Within r2SCAN meta-GGA, the rhodium lead arsenide Rh$_2$PbAs (Pmc2$_1$) is found to have an electronic DOS in a window of about ±0.2 eV centered on the Fermi energy of 0.296 states/eV per atom.
Within MS-B86bl, Fe3Mo (Pm-3n) (remark: doubtful) is found to have an electronic DOS in a window of about ±0.2 eV centered on the Fermi energy of 0.345 states/eV per atom, a spin polarization near E$_F$ of -50.03 % and a maximum spin magnetic moment on a single atom of 2.206 μB.
Within DFT (PBEsol), intermetallic La$_2$Ni$_4$ZnTl$_3$ (P$\bar{4}$m2) is found to have an electronic DOS in a window of about ±0.2 eV centered on the Fermi energy of 0.806 states/eV per atom.
Within vdW-DF-C09, intermetallic Ti$_6$AlSn (Pmm2) is found to have an electronic DOS in a window of about ±0.2 eV centered on the Fermi energy of 0.960 states/eV per atom.
Ba2Mn2O5 (P4/mmm) was studied in AM05+SOC (remark: not the ground state), where its electronic DOS in a window of about ±0.2 eV centered on the Fermi energy equals 0.245 states/eV per atom, its maximum spin magnetic moment on a single atom equals 3.469 μB and its magnitude of the largest atomic orbital magnetic moment equals 0.022 μB.
Within v2-sregTM, In2Al2NAs3 (P3m1) is found to have an electronic DOS in a window of about ±0.2 eV centered on the Fermi energy of 0.092 states/eV per atom.
Within AM05, the cobalt germanide CoGe$_2$ (P4$_2$/mnm) (biaxially strained by +1% in the (001) plane) is found to have an electronic DOS in a window of about ±0.2 eV centered on the Fermi energy of 0.537 states/eV per atom, a strain energy of 1.983 meV atom⁻¹ and an average in-plane stress (σ$_{xx}$ + σ$_{yy}$)/2 (tensile > 0) of 2.068 GPa.
Within r2SCAN meta-GGA, BaLaPt (P4/nmm) (on the lattice of BaCaPt) (remark: doubtful) is found to have an electronic DOS in a window of about ±0.2 eV centered on the Fermi energy of 1.016 states/eV per atom.